Simulation summary

SiO2, recoiling Si atom, α-quartz structure, bonded to 4 O, 180-atom cell at 0 K, kicked about 3° off the line of one of its bonds, towards that neighbour, 3° from pointing at a bonded neighbour, 109° from the c axis, on a line that passes 0.1 Å from the O atom 1.6 Å ahead | r2SCAN molecular dynamics | peak kinetic energy of the most energetic secondary recoil for a primary recoil of 11.9 eV 5.7 eV | peak kinetic energy of the most energetic secondary recoil for a primary recoil of 14.3 eV 7.1 eV | peak kinetic energy of the most energetic secondary recoil for a primary recoil of 17.2 eV 8.9 eV | peak kinetic energy of the most energetic secondary recoil for a primary recoil of 20.6 eV 11.0 eV | peak kinetic energy of the most energetic secondary recoil for a primary recoil of 24.8 eV 13.7 eV | peak kinetic energy of the most energetic secondary recoil for a primary recoil of 27.1 eV 15.2 eV
C2H5 on the (211) surface of iridium | rev-vdW-DF2 | d(C_ads–Ir_surf), shortest 2.10 Å | d(H_ads–Ir_surf), shortest 1.84 Å | maximum C–H bond distance in the adsorbate 1.21 Å | C–C bond distance in the adsorbate 1.52 Å
freestanding Hf0.5Zr0.5O2 membrane with (011) faces and 8 cation layers, derived from the polar oIII polymorph (Pca2_1), alternately stacked Hf and Zr planes, polar direction parallel to c, bare faces designated by the polarization of the bulk-truncated slab | one-shot HSE06 on r2SCAN+rVV10 orbitals and geometries (remark: not checked against measurements; the film left that phase as it relaxed, and what it became depends on the search; the k-mesh can miss a band edge) | ionization energy at the positive polar face 6.93 eV | ionisation energy I of the surface with negative bound charge 6.93 eV | χ (P⁺ surface) 1.57 eV | electron affinity of the negative polar surface 1.57 eV | calculated E_gap (counting any surface states) 5.4 eV
reaction MoCpN(CO)2* → MoCpN(CO)* + CO* on Mo(110) | rev-vdW-DF2 (remark: this method missed its lab check) | transition-state energy relative to the adsorbed reactant 1.05 eV
Rb5Cd2Tl11 (Amm2, no. 38), relaxed using the r2SCAN functional, a the shortest axis and b the longest | r2SCAN + Boltzmann transport with a constant mean free path (remark: not checked against measurements) | [ρ(B) − ρ(0)]/ρ(0) (orbital, B ⊥ J, mean of three axes, Bλ = 100 T nm) 5.1 % | [ρ(B) − ρ(0)]/ρ(0) (orbital, B ⊥ J, mean of three axes, Bλ = 1000 T nm) 120 % | longitudinal Lorentz-force magnetoresistance Δρ/ρ_0 (three-axis mean, B × mean free path = 100 T nm) 3.8 % | longitudinal Lorentz-force magnetoresistance Δρ/ρ_0 (three-axis mean, B × mean free path = 1000 T nm) 38 %
gas-phase reaction Os(CO)4 → Os(CO)3 + CO | a collision-limit estimate on CCSD(T)//PBE0-D3(BJ) (remark: not checked against measurements) | log₁₀ of the upper-bound high-pressure-limit rate coefficient in s⁻¹ at 200 °C -2.1 | log₁₀ of the upper-bound high-pressure-limit rate coefficient in s⁻¹ at 300 °C 1.5 | log₁₀ of the upper-bound high-pressure-limit rate coefficient in s⁻¹ at 400 °C 4.0
*CH2CNCH2 → *CH2NCCH + *H on the Ni/Si-terminated NiSi(111) facet | harmonic transition-state theory on RPBE//rev-vdW-DF2 | 300 °C reverse rate constant per site at unit coverages, log10(k/s⁻¹) 3.5
bare anatase TiO2(101), ordered monolayer of the sulfonic acid C8H18O3S (R-SO3H → RSO3* + H*, R = octyl, H* on a surface anion), 5.17 molecules per nm², 2 per cell | BEEF-vdW on rev-vdW-DF2 geometries (remark: not checked against measurements) | reaction energy per molecule relative to the uncoated surface and gas-phase molecules (negative = favorable) -1.43 eV
the gas-phase reaction Zr(NMe2)3(StBu) → Zr(NMe2)3 + StBu | CCSD(T)//PBE0-D3(BJ) (remark: not checked against measurements) | bond dissociation enthalpy at 298 K 380.4 kJ mol⁻¹
beta-carborundum, Pd-for-Si substitution | DD-RSH-CAM | shortest Pd–C separation, defect charge +2 2.01 Å | magnitude of the Pd displacement from its lattice site for defect charge +2 0.01 Å | shortest Pd–C separation, defect charge +1 2.02 Å | magnitude of the Pd displacement from its lattice site for defect charge +1 0.03 Å | shortest Pd–C separation, defect charge 0 2.01 Å | magnitude of the Pd displacement from its lattice site for defect charge 0 0.00 Å
Si_Ru defect 4.4 Å below the Ru(10-11) surface | RPBE on rescaled rev-vdW-DF2 geometries (remark: the same calculation in rev-vdW-DF2 missed its lab check on pure metals) | energy to replace one ruthenium atom with silicon using the elemental solids as reservoirs -0.41 eV
NH2/NH-terminated amorphous Si3N4 (4.3 NH2/nm², 4.3 NH/nm²), reaction C4H11O3Si* + H* → C4H10 + H2O3Si* at a full inhibitor layer of butyltrihydroxysilane (bound by Si(nBu)(OH)3 + NH2* → SiC4H11O3* + NH3; 3.4 per nm²), 1.16 nm² periodic slab model | transition-state theory on optB88-vdW//r2SCAN+rVV10 (remark: r2SCAN+rVV10 missed its lab check on layers' densities and losses; its edge-sharing tetrahedra may be unusually reactive; one patch of a glass that a learned potential made; the slab has a lower form) | log10 of net reaction events per site per second at 150 °C, disregarding competing reactions -23.7 | log10 of net reaction events per site per second at 250 °C, disregarding competing reactions -16.9 | log10 of net reaction events per site per second at 350 °C, disregarding competing reactions -12.2 | log10 of net reaction events per site per second at 450 °C, disregarding competing reactions -8.8
I⁺ fragment ion production via e⁻ + CdI2 → CdI + I⁺ + 2e⁻ in the gas phase | ωB97M-V//ωB97X-D3(BJ) (remark: not checked against measurements) | thermochemical threshold E_th(0 K) 13.20 eV
c-boron monophosphide, Mo-for-B substitution, 1 × 10^20 defects per cm^3, each with charge +1 and 2 unpaired electrons, no phonon scattering by free carriers | HSE06 (partly with r2SCAN force constants) + T-matrix and Boltzmann transport (remark: the same calculation in r2SCAN missed its lab check on dopants that give free carriers; leaves out scattering by the defect's spin or reorientation; from a small supercell, whose images affect the defect strongly) | ⟨τ_ph-def⁻¹⟩ at 1.5 THz (mass difference only) 0.29 ns⁻¹ | ⟨τ_ph-def⁻¹⟩ at 2 THz (mass difference only) 1.1 ns⁻¹ | ⟨τ_ph-def⁻¹⟩ at 3 THz (mass difference only) 9.2 ns⁻¹ | ⟨τ_ph-def⁻¹⟩ at 4 THz (mass difference only) 79 ns⁻¹ | ⟨τ_ph-def⁻¹⟩ at 6 THz (mass difference only) 180 ns⁻¹ | ⟨τ_ph-def⁻¹⟩ at 8 THz (mass difference only) 80 ns⁻¹
gaseous CO(OH)2, name: carbonic acid | r2SCAN-D4//ωB97X-D3(BJ) | adiabatic ionization energy 10.89 eV
oxygen vacancy near the SiO2/Si(001) interface, 0.0 Å into the Si from interface 1, total charge 0, reaction: Si-Si + H2 → Si-H + H-Si | HISS (remark: one path at one site in one model; the products have a lower arrangement; not checked against measurements) | E_a,rev 1.91 eV
reaction in which water breaks the Si-H bond of aqueous Si(OH)3-H, in neat water with 3 additional explicit waters, associative route | LC-ωPBE-D3(BJ)/SMD//B3LYP-D4 (remark: this method missed its lab check; the change with temperature is unreliable) | log10(k_Eyring/s⁻¹) per bond at 80 °C in pure water -4.2 | log10(k_Eyring/s⁻¹) per bond at 160 °C in pure water -2.6
the aqueous cleavage of the Si-O bond of Si(NHSiH3)(OSiH3)(OH)-OSiH3 (a cluster model of silicon oxynitride) by acid hydrolysis with H3O⁺, 3 further explicit waters, etchant at 1 mol/L, associative path | ωB97M-V/C-PCM//B3LYP-D4 (remark: this method missed its lab check) | overall free-energy barrier ΔG‡ (25 °C, largest climb from the reactants or any earlier minimum) 51.9 kJ mol⁻¹ | log₁₀(k_TST/s⁻¹) per bond (25 °C, [etchant] = 1 M) 3.7
bare TiN(100), full inhibitor layer of diethyl sulfide (bound by Et2S → C2H5S* + C2H5*), 1.78 nm² cell, 2.2 molecules per nm² | rev-vdW-DF2//r2SCAN+rVV10 (remark: r2SCAN+rVV10 missed its lab check on layers' densities and losses) | average energy change of the reaction per molecule -1.12 eV | reaction energy for re-adsorption of the most weakly bound molecule -1.03 eV
monoclinic ZrO2 (P21/c), Cl on O's site next to interstitial O, in its lowest form at each charge | r²SCAN (remark: not checked against measurements) | lowest diagonal component of the elastic dipole tensor in its principal axes, for charge state -1 and a Fermi level at the valence band edge (positive if it swells the crystal) 3.3 eV | elastic dipole tensor, middle principal component, q = -1, E_F at VBM, positive if the defect expands the lattice 12.7 eV | maximum eigenvalue of the elastic dipole tensor P_ij for q = -1 and E_F = E_VBM (positive = expansive) 19.7 eV
ZnInGaO4 (IGZO) (R3m, no. 160), Er-for-In substitution, ordered structure, neutral defects, concentration 1 × 10²⁰ cm⁻³, directionally averaged | PBEsol (partly with r2SCAN force constants) + T-matrix and Boltzmann transport (remark: the same calculation in r2SCAN missed its lab check; the real, disordered material conducts heat much less well; probably a little high, from the phonon mesh) | phonon thermal conductivity degradation (T = 300 K) 9.4 % | increase in thermal resistivity at room temperature 4.5 m K/kW
monoclinic HfO2 (P21/c), Ni on Hf's site, charge +1, spin 1/2, about C1 symmetry, nucleus: O with 3 Hf at 2.04 to 2.17 Å, 2.79 Å from the atom with the most spin | r2SCAN on HSE06 geometries (remark: a lower, rearranged state exists; the ground state is unsure) | ¹⁷O C_Q 1.08 MHz | spin density integrated over the atom's Voronoi cell 0.046 electrons
reaction Rh(acac)3(g) + 57/4 O2(g) → Rh(s) + 9 CO2(g) + 6 CO(g) + 21/2 H2O(g), acac: acetylacetonate | RPBE//rev-vdW-DF2 (remark: this method missed its lab check, putting depositions too far uphill) | ZPE-uncorrected reaction energy (electronic energies only) -52.45 eV | reaction free energy ΔG(T = 200 °C, p_i = 1 bar for each gas) -59.98 eV | reaction free energy ΔG(T = 300 °C, p_i = 1 bar for each gas) -61.49 eV | reaction free energy ΔG(T = 400 °C, p_i = 1 bar for each gas) -63.00 eV
reaction Ti(N(CH3)2)4(g) + 1/2 [Al(N(CH3)2)3]2(g) + 1/2 H2(g) → TiAl(s) + 4 HN(CH3)2(g) + 3 CH3NCH2(g) | RPBE//rev-vdW-DF2 (remark: this method missed its lab check, putting depositions too far uphill) | ZPE-uncorrected reaction energy (electronic energies only) 4.16 eV | reaction free energy ΔG(T = 200 °C, p_i = 1 bar for each gas) 0.12 eV | reaction free energy ΔG(T = 300 °C, p_i = 1 bar for each gas) -0.68 eV | reaction free energy ΔG(T = 400 °C, p_i = 1 bar for each gas) -1.47 eV